gaseous Mo(NtBu)2Cl2⁻, doublet, anion of: bis(tert-butylimido)dichloromolybdenum by ωB97X-D3(BJ) → zero-point energy 6.957 eV
gaseous SO, name: sulfur monoxide by ωB97X-D3(BJ) → zero-point energy 0.076 eV, ωe 1220 cm^-1
gaseous AsI3⁺, doublet, cation of: arsenic triiodide by ωB97X-D3(BJ) → zero-point energy 0.067 eV
gaseous SiMe(OMe)⁺, doublet, cation of: methoxo(methyl)silicon by ωB97X-D3(BJ) → zero-point energy 2.148 eV
gaseous SnMe2(NH2), name: amidodimethyltin by ωB97X-D3(BJ) → zero-point energy 2.639 eV
gaseous Co(CO)2(NO)(NH3), name: amminedicarbonyl(nitrosyl)cobalt by ωB97X-D3(BJ) → zero-point energy 1.685 eV
gaseous Ta(NtBu)(NH2)3, name: triamido(tert-butylimido)tantalum by ωB97X-D3(BJ) → zero-point energy 5.491 eV
gaseous Si(O)MeCl, name: chloro(methyl)oxosilicon by ωB97X-D3(BJ) → zero-point energy 1.157 eV, lowest harmonic vibrational wavenumber 99 cm^-1, harmonic wavenumber of the highest-frequency mode 3185 cm^-1